DFT results

When Sc4Pt2Ga5 (space group P2/m) is calculated with r2SCAN, the number of 3d electrons per scandium atom in filled states is 1.8, the occupied Sc 3d band centre relative to EF is -2.28 eV, the number of 5d electrons per platinum atom in filled states is 8.9, the occupied Pt 5d band centre relative to EF is -3.93 eV, the number of 4s electrons per gallium atom in filled states is 1.2 and the occupied Ga 4s band centre relative to EF is -6.39 eV. We ran r2SCAN on AuRh₂V₂ (space group P4/mbm) and found that its free-carrier plasma frequency is 2.89 eV, its root-mean-square Fermi velocity is 2.50 ×10⁵ m/s, its ρ0λ product is 16.4 ×10⁻¹⁶ Ω m², its smallest principal plasma frequency is 2.25 eV, its highest plasma frequency ωp in any direction is 3.86 eV and its resistivity × MFP along the best axis is 8.91 ×10⁻¹⁶ Ω m².